Calculated properties

When orthorhombic MgZnSiO₄ (Imma, No. 74) is calculated with PBEsol (remark: without LO-TO splitting), the highest optical phonon frequency at Γ is 770 cm-1.
When Sc2PBi (P63/mmc) is calculated with HISS (remark: without LO-TO splitting), the highest optical phonon frequency at Γ is 301 cm-1.
When BaPd2 (P6/mmm) is calculated with HSE06 (remark: without LO-TO splitting), the highest optical phonon frequency at Γ is 186 cm-1.
When trigonal HgZn₇S₆Se₂ (P3m1, No. 156) is calculated with PBEsol (remark: without LO-TO splitting), the highest optical phonon frequency at Γ is 335 cm-1.
We ran CHGNet 0.3.0 (machine-learned potential) on Ruddlesden-Popper barium orthostannate (remark: without LO-TO splitting) and found that its highest optical phonon frequency at Γ is 512 cm-1.
When rhombohedral Sn₃Ge₂SiN₈ (R3m, No. 160) is calculated with PBEsol (remark: without LO-TO splitting), the highest optical phonon frequency at Γ is 779 cm-1.
When monoclinic GeTiO₄ (Cc, No. 9) (with the lattice vectors of GeSiO₄) is calculated with r2SCAN (remark: without LO-TO splitting), the highest optical phonon frequency at Γ is 1024 cm-1.
We ran HSE06 on orthorhombic InAl₂SbAs₂ (Immm, No. 71) (remark: without LO-TO splitting) and found that its highest optical phonon frequency at Γ is 259 cm-1.
We ran r2SCAN on BeCu2Br4 (I-42m) (remark: without LO-TO splitting) and found that its highest optical phonon frequency at Γ is 466 cm-1.
We ran PBEsol on orthorhombic Hf₂V₂CN₃ (Pmm2, No. 25) (remark: without LO-TO splitting) and found that its highest optical phonon frequency at Γ is 683 cm-1.
When rhombohedral Zn₂InN (zinc indium nitride) (R-3m, No. 166) is calculated with SevenNet-l3i5 (machine-learned potential) (remark: without LO-TO splitting), the highest optical phonon frequency at Γ is 300 cm-1.
When Ti4Pt3Cu (Pmmm) is calculated with EAM (force field) (remark: without LO-TO splitting), the highest optical phonon frequency at Γ is 291 cm-1.